First-principles data

HSE06-D3(BJ)//r²SCAN+rVV10 predicts that the reaction Al* + 3 F* + 2 PMe3(g) → Al vacancy + AlF3(PMe3)2(g) at a top Al atom (originally bonded to 2 O and 2 F) on amorphous Al2O3 (7.2 F nm⁻²) (1.11 nm² cell) (remark: not checked against measurements; one patch of a glass that a learned potential made; the surface is metastable, as it has a lower form) has an energy change of the overall reaction per etched atom of 0.91 eV. RPBE//r²SCAN+rVV10 gives the etch reaction 1/2 In2O3(s) + 3 HCl(g) + CO(g) → InCl3(CO)(g) + 1.5 H2O(g) of bulk In2O3 in Ia-3 (remark: only r2SCAN+rVV10 has a lab check's verdict; the last uptake includes an O atom's return to its site) an energy change of the overall reaction per etched atom of -1.39 eV. rev-vdW-DF2//r²SCAN+rVV10 gives the etch reaction HfF4(s) + 4 H2(g) → HfH4(g) + 4 HF(g) of bulk HfF4 in C2/c (remark: only r2SCAN+rVV10 has a lab check's verdict) an energy change of the overall reaction per etched atom of 11.39 eV. HSE06-D3(BJ)//r²SCAN+rVV10 predicts that the etch reaction MgCl2(s) + PMe3(g) → MgCl2(PMe3)(g) of bulk MgCl2 in R-3m (remark: only r2SCAN+rVV10 has a lab check's verdict) has an energy change of the overall reaction per etched atom of 1.56 eV.